LiFeMo2O8 (P-1) by DFT-HSE06 => computed direct gap Eg^dir 3.84 eV
CaIrInGa (Cmc2_1) by DFT-r2SCAN => density of electronic states at εF 0.50 per eV per atom
La3CO2 (Fddd) by DFT-r2SCAN => volume-normalized absorption cross section of a small nanosphere in water (400–700 nm) 18 μm²/μm³, volume-normalized absorption cross section of a small nanosphere in water (700–1350 nm) 22 μm²/μm³
CsMgAt3 (P6_3/mmc) by r2SCAN+rVV10 => ΔE_hull 0.0 meV per atom, crystal density 6.03 g cm⁻³, formation energy per atom including spin-orbit coupling -1.109 eV atom⁻¹
BaZnIn2Ge (Imm2) by DFT-r2SCAN => In 5p electron count per atom (filled states) 2.5, centre of gravity of the occupied In 5p states with respect to the Fermi energy -3.21 eV, Ge 4s electron count per atom (filled states) 1.5, centre of gravity of the occupied Ge 4s states with respect to the Fermi energy -8.63 eV, Ge 4p electron count per atom (filled states) 3.4, centre of gravity of the occupied Ge 4p states with respect to the Fermi energy -2.80 eV
SrY2Ag2Al7 (R-3m) by DFT-r2SCAN => shear modulus G 57.8 GPa, E 140 GPa, Poisson's ratio 0.21, crystal density 4.61 g cm⁻³, bulk modulus −V(∂P/∂V) 81.8 GPa, universal anisotropy index (5G_V/GR + KV/KR − 6) 0.02
KGdNiO3 (Cmcm) by r2SCAN+U => electron effective mass along a 3.1 mₑ, electron effective mass along [001] 16 mₑ, electron effective mass along b 39 mₑ
RbNa2NpO5 (Immm) by DFT-r2SCAN => mh* (∥ b) 2.0 mₑ, mh* along c 3.1 mₑ, hole effective mass along a 4.0 mₑ
RbNpF6 (R-3) by DFT-r2SCAN => computed direct gap Eg^dir 1.29 eV, computed SOC-corrected band gap 1.13 eV
SrRhGeSi2 (I4mm) by DFT-r2SCAN => 450 nm reflectance 44 %, 550 nm reflectance 51 %, 633 nm reflectance 62 %, 650 nm reflectance 63 %
MnPt3Al (C2/c) by DFT-r2SCAN => Vzz at the Mn nucleus -1.92 ×10²¹ V/m², quadrupole asymmetry parameter for manganese 0.28, unsigned quadrupole coupling constant (QCC) of Mn 15.3 MHz, highest pure quadrupole resonance frequency of manganese 4.53 MHz, Vzz at the Al nucleus -0.88 ×10²¹ V/m², quadrupole asymmetry parameter for aluminum 0.82
MgNb2Rh3 (P4/mmm) by DFT-r2SCAN => Vzz at the Mg nucleus -0.04 ×10²¹ V/m², Vzz at the Nb nucleus 0.04 ×10²¹ V/m²
Fe3Ni (P4/mmm) by r2SCAN + SOC => orbital contribution to the Ni magnetic moment with spins oriented along the c axis 0.057 Bohr magnetons, nickel orbital moment m_orb for S ∥ a 0.060 Bohr magnetons
FeAlO3 (R-3) by DFT-HSE06 => computed direct gap Eg^dir 3.53 eV
Ca2Pd3AuSi4 (P-4m2) by DFT-r2SCAN => enthalpy of formation -0.74 eV atom⁻¹
La2Pd4InGe3 (P-4m2) by DFT-r2SCAN => In 5s electron count per atom (filled states) 1.1, centre of gravity of the occupied In 5s states with respect to the Fermi energy -5.81 eV, In 5p electron count per atom (filled states) 2.0, centre of gravity of the occupied In 5p states with respect to the Fermi energy -3.06 eV, Ge 4s electron count per atom (filled states) 1.4, centre of gravity of the occupied Ge 4s states with respect to the Fermi energy -8.83 eV
Y6ZnSe2S3 (C2/m) by DFT-r2SCAN => 450 nm reflectance 33 %, 550 nm reflectance 45 %, 633 nm reflectance 46 %, 650 nm reflectance 47 %
Fr2HCl (R-3m) by r2SCAN+rVV10 => enthalpy of formation -1.22 eV atom⁻¹
RbSeS2 (P1) by DFT-HSE06 => computed direct gap Eg^dir 2.02 eV, computed SOC-corrected band gap 1.98 eV
RhTi3S6 (R-3) by DFT-r2SCAN => elastic constant C15 3.9 GPa
ScMgAuIn (F-43m) by DFT-r2SCAN => L* 72, a* (CIELAB colour) 2, colour coordinate b* -10, CIELAB chroma C* 10
Ca3Pd3Al (Cmcm) by DFT-r2SCAN => Vzz at the Al nucleus 3.75 ×10²¹ V/m², quadrupole asymmetry parameter for aluminum 0.42, unsigned quadrupole coupling constant (QCC) of Al 13.3 MHz, highest pure quadrupole resonance frequency of aluminum 3.86 MHz
C4H12Cl2CuN20 (P4nc) by r2SCAN+rVV10 => μ_Cu 0.69 Bohr magnetons
CaFe3O(PO4)3 (P2_1/m) by r2SCAN+U => Fe 3d electron count per atom (filled states) 5.6, barycentre of the filled part of the Fe 3d band referenced to the valence band edge Ev -5.67 eV, P 3p electron count per atom (filled states) 1.0, barycentre of the filled part of the P 3p band referenced to the valence band edge Ev -5.27 eV, O 2p electron count per atom (filled states) 5.1, barycentre of the filled part of the O 2p band referenced to the valence band edge Ev -3.02 eV